a-InGaZnO (In:Ga:Zn = 3:2:1), Ga atom (neighbours O at 1.83, 1.86 and 1.91 Å; H at 1.60 Å; nearest metal In at 2.94 Å; 1.6 Å from the defect) at an O vacancy with one H 2.0 Å away (charge -1; as H on metal; the missing O was bonded to 3 In and 1 Ga; the metals nearest to the vacant site are Ga at 1.8 Å, In at 1.8 Å, In at 2.2 Å, In at 2.4 Å and Ga at 3.8 Å)
functional: HSE06 on r²SCAN geometries
remark: such values missed their lab check; a learned potential made the glass; it may ionize in a larger cell; metals trap two of the electrons, and in HSE06 such forms are almost never as stable as charge +1
quadrupole coupling C_Q of ⁷¹Ga: -20.5 MHz
field-gradient asymmetry η: 0.72

rutile TiO2 (space group No. 136), molybdenum replacing titanium, net magnetization 0 μB (q = +2), 1 μB (q = +1)
functional: HSE06
remark: depends on the cell's size
mass-weighted displacement ΔQ between the charge states (+2/+1): 2.87 amu^½ Å
largest displacement of an atom between the charge states (+2/+1): 0.15 Å